At the DFT (LDA) level, SiSO [I212121] (remark: doubtful: the cell and its end members may not have kept one structure) shows an energy of mixing from SiS2 and SiO2 in the I-42d structure of 92.94 meV/atom.
According to DFT (LDA), Si2S3O [C2] has an energy of mixing from SiS2 and SiO2 in the I-42d structure of 69.38 meV/atom.